Compound  Functional  Remark  Metal gate effective work function [eV]
ZrO2 covered by crystalline Hf3ZrC4, interfacial oxygen 2 nm⁻²  r2SCAN  a learned potential made the glass; this method failed its lab check  3.653
crystalline NbScC2 on amorphous Al2O3 with 7 O/nm² between them  r2SCAN  a learned potential made the glass; this method failed its lab check  4.412
ZrO2 covered by crystalline Zr3Hf, interfacial oxygen 4.5 nm⁻²  r2SCAN  a learned potential made the glass; this method failed its lab check  3.404
ZrO2 covered by largely disordered MoSr, interfacial oxygen 2 nm⁻²  r2SCAN  a learned potential made the glass; this method failed its lab check  3.408
crystalline WZn on amorphous ZrO2 with 2 O/nm² between them  r2SCAN  a learned potential made the glass; this method failed its lab check  3.994
Al2O3 covered by IrSr  r2SCAN  a learned potential made the glass; this method failed a lab check: effective work function on HfO₂  3.257
crystalline Sc3Zr on amorphous Al2O3  r2SCAN  a learned potential made the glass; this method failed its lab check  3.227
ZrO2 covered by Fe3Ca  r2SCAN  a learned potential made the glass; this method failed a lab check: effective work function on HfO₂  3.534
crystalline Cr3Pt on amorphous Al2O3 with 4.5 O/nm² between them  r2SCAN  a learned potential made the glass; this method failed its lab check  5.048
ZrO2 covered by Nb3Ca  r2SCAN  a learned potential made the glass; this method failed a lab check: effective work function on HfO₂  3.525
TlSi on amorphous ZrO2  r2SCAN  a learned potential made the glass; this method failed a lab check: effective work function on HfO₂  3.945
Al2O3 covered by crystalline HfZrC2, interfacial oxygen 2 nm⁻²  r2SCAN  a learned potential made the glass; this method failed its lab check  3.807
Al2O3 covered by Y3Hf  r2SCAN  a learned potential made the glass; this method failed a lab check: effective work function on HfO₂  3.376
HfSiO4 covered by crystalline HfTaC2  r2SCAN  a learned potential made the glass; this method failed its lab check  4.238
HfO2 covered by Sb3Al  r2SCAN  a learned potential made the glass; this method failed a lab check: effective work function on HfO₂  3.754
Al2O3 covered by crystalline RhRu  r2SCAN  a learned potential made the glass; this method failed its lab check  5.005
Al2O3 covered by Cd3Hf  r2SCAN  a learned potential made the glass; this method failed a lab check: effective work function on HfO₂  3.613
HfSiO4 covered by crystalline Re, interfacial oxygen 7 nm⁻²  r2SCAN  a learned potential made the glass; this method failed its lab check  4.992
HfO2 covered by Mo3Ni  r2SCAN  a learned potential made the glass; this method failed a lab check: effective work function on HfO₂  3.989
ZrO2 covered by Nb3Hf  r2SCAN  a learned potential made the glass; this method failed a lab check: effective work function on HfO₂  3.883
MnTi on amorphous Al2O3  r2SCAN  a learned potential made the glass; this method failed a lab check: effective work function on HfO₂  3.620
Mo3Tc on amorphous HfO2  r2SCAN  a learned potential made the glass; this method failed a lab check: effective work function on HfO₂  3.889
Al2O3 covered by crystalline TaZrN2, interfacial oxygen 2 nm⁻²  r2SCAN  a learned potential made the glass; this method failed its lab check  4.808
CuNb on amorphous ZrO2  r2SCAN  a learned potential made the glass; this method failed a lab check: effective work function on HfO₂  4.024